| formula | space group | method | heat of formation [eV atom⁻¹] |
|---|---|---|---|
| HfSnTe3 | Pnma | r2SCAN | -0.69 |
| Mo5S16 | P1 | r2SCAN+rVV10 | -0.67 |
| BiInO₃ | #161 | r2SCAN | -1.54 |
| MnZr3N5 | P1 | r2SCAN | -1.45 |
| Mn₂B₅ | #194 | PBEsol | -0.36 |
| NaAgFe₂S₄ | #82 | r2SCAN | -0.67 |
| U₂TiC₂ | #12 | r2SCAN | -0.41 |
| Nb₄VTe₄ | #8 | r2SCAN | -0.46 |
| V₈Mn₅Al₃ | #160 | r2SCAN | -0.23 |
| YNbPd₂Se₅ | #1 | r2SCAN+rVV10 | -1.00 |
| MnBe3 | R-3m | r2SCAN | -0.15 |
| NbFeGe | #189 | r2SCAN | -0.35 |